Computed values

* SiSe in Cmc21, No. 36, (010) surface: r²SCAN ionization energy 4.9 eV
* NiLiBO3 in P-6, No. 174: r²SCAN+U calculated band gap 3.2 eV